Simulation summary

Calculations on HfCl4 adsorbed on a full inhibitor layer of HCOOH (bound by HCOOH + OH* → CHO2* + H2O; 6.7 per nm²), less one molecule per cell, on a-HfO<sub>2</sub> (6.7 OH/nm²) (cell footprint 1.19 nm²) with transition-state theory on rev-vdW-DF2//r2SCAN+rVV10 (remark: not checked against measurements; one patch of a glass that a learned potential made; with estimated vibrations) yield an E<sub>a</sub>(molecular desorption, 250 °C) in the Arrhenius rate law of 1.07 eV, a lg(k<sub>des</sub>/s⁻¹), molecular desorption, T = 150 °C of 5.5, a lg(k<sub>des</sub>/s⁻¹), molecular desorption, T = 250 °C of 7.9 and a lg(k<sub>des</sub>/s⁻¹), molecular desorption, T = 350 °C of 9.6. With HSE06 on r2SCAN geometries, we obtain for an O atom (bonded to 2 Ga and 1 Zn; 3.34 Å from the defect) at an O vacancy (charge 0; the missing O was bonded to 2 Ga and 1 Zn; nearest metals Ga at 1.5 Å, Ga at 1.7 Å, Zn at 2.2 Å, Ga at 3.2 Å and Ga at 3.3 Å) in amorphous Ga-Zn oxide (Ga:Zn = 2:1) (remark: such values missed their lab check; a learned potential made the glass; the sign means little, as η is near 1) a ¹⁷O quadrupole coupling C_Q (eQV_zz/h) of 3.59 MHz.